Computed values

## orthorhombic AuNi5Sn2 [Amm2]
DFT (PBE) results
formation energy: -0.02 eV/atom

## orthorhombic Al3Mo12Ni [Pmmm]
DFT (PBE) results
lattice constant a: 4.938 Å
lattice constant b: 4.946 Å
lattice constant c: 9.912 Å